Within HSE06 on r²SCAN+rVV10 geometries, layered hexagonal AlN co-doped with 12.5 cat% Be and 12.5 cat% Sn, held flat (stress-free, one quasi-random Al36Be6Sn6N48 cell) (remark: not checked against measurements) is found to have an energy referenced to the wurtzite polymorph of 273.8 meV per formula unit.
Within DFT (PBEsol), zinc blende GaN co-doped with 16.7% Ca and 16.7% Sn on the cation sites (stress-free, one quasi-random Ga32Ca8Sn8N48 cell) (remark: not checked against measurements) is found to have an energy referenced to the wurtzite polymorph of 21.2 meV per formula unit.
zinc blende ZnO with Li on 16.7% of the cation sites and In on 16.7% of the cation sites (stress-free, one quasi-random Zn32Li8In8O48 cell) was studied in DFT (PBEsol) (remark: not checked against measurements), where its energy referenced to the wurtzite polymorph equals 4.4 meV per formula unit.
zinc blende ZnO co-doped with 25% Li and 25% Al on the cation sites (stress-free, one quasi-random Zn24Li12Al12O48 cell) was studied in DFT (PBEsol) (remark: not checked against measurements), where its energy referenced to the wurtzite polymorph equals 8.3 meV per formula unit.
Within r²SCAN+rVV10, layered hexagonal GaN co-doped with 4.17 cat% Be and 4.17 cat% Ge, held flat (stress-free, one quasi-random Ga44Be2Ge2N48 cell) (remark: not checked against measurements) is found to have an energy referenced to the wurtzite polymorph of 479.9 meV per formula unit.
Within DFT-LDA, layered hexagonal ZnO co-doped with 4.17 cat% Na and 4.17 cat% Ga, held flat (stress-free, one quasi-random Zn44Na2Ga2O48 cell) (remark: not checked against measurements) is found to have an energy referenced to the wurtzite polymorph of 108.9 meV per formula unit.
Within HSE06 on r²SCAN+rVV10 geometries, zinc blende AlN with Mg on 6.25% of the cation sites and W on 2.08% of the cation sites (stress-free, one quasi-random Al44Mg3WN48 cell) (remark: not checked against measurements) is found to have an energy referenced to the wurtzite polymorph of 44.0 meV per formula unit.
Within DFT (PBEsol), the zinc blende polymorph of Al<sub>0.75</sub>Sc<sub>0.25</sub>N with an anion-site P fraction of 2.08% (stress-free, one quasi-random Al36Sc12PN47 cell) (remark: not checked against measurements) is found to have an energy referenced to the wurtzite polymorph of 93.8 meV per formula unit.
Within DFT (PBEsol), layered hexagonal GaN co-doped with 4.17 cat% Li and 4.17 cat% P, held flat (stress-free, one quasi-random Ga44Li2P2N48 cell) (remark: not checked against measurements) is found to have an energy referenced to the wurtzite polymorph of 434.5 meV per formula unit.
the planar-constrained layered hexagonal phase of AlN with 2.08% of the cations replaced by Ti and 2.08% of the anions by C (stress-free, one quasi-random Al47TiCN47 cell) was studied in r²SCAN+rVV10 (remark: not checked against measurements), where its energy referenced to the wurtzite polymorph equals 205.7 meV per formula unit.
zinc blende Zn0.67Mg0.33O with Se on 2.08% of the anion sites (stress-free, one quasi-random Zn32Mg16O47Se cell) was studied in r²SCAN+rVV10 (remark: not checked against measurements), where its energy referenced to the wurtzite polymorph equals 26.4 meV per formula unit.
Within r²SCAN+rVV10, In-doped rocksalt Zn<sub>0.67</sub>Mg<sub>0.33</sub>O with In on 8.33% of cation sites and charge-compensating cation vacancies on 4.17% (stress-free, one quasi-random Zn26Mg16In4O48 cell) (remark: this method missed its lab check) is found to have an energy referenced to the wurtzite polymorph of -47.8 meV per formula unit.